B substituting for Al at the Al core of a 30° Shockley partial in aluminum arsenide in F-43m, No. 216 (Burgers vector 1/6⟨112⟩, line along ⟨110⟩, glide plane (111), core structure: glide set, with its core atoms paired along the line, one defect per 16.1 Å of line) was studied in HSE06 on r2SCAN geometries (remark: the same calculation in r2SCAN missed its lab check in Si), where its E_b to the dislocation (E_b > 0 attractive), E_F − E_VBM = 0.86 eV equals 0.69 eV and its E_b to the dislocation (E_b > 0 attractive), E_F − E_VBM = 1.83 eV equals 0.69 eV.
Within HSE06 on r2SCAN geometries, P-site C at the P core of the 90° Lomer dislocation in gallium(III) phosphide in F-43m, No. 216 (Burgers vector 1/2⟨110⟩, line along ⟨110⟩, glide plane (001), core structure: 5/7 ring, one defect per 15.4 Å of line) (remark: the same calculation in r2SCAN missed its lab check in Si; includes the potential of a charged line, which depends on the cell; the crystal between the cell's cores is strongly sheared) is found to have an E_b to the dislocation (E_b > 0 attractive), E_F − E_VBM = 0.37 eV of 1.32 eV and an E_b to the dislocation (E_b > 0 attractive), E_F − E_VBM = 1.59 eV of 1.32 eV.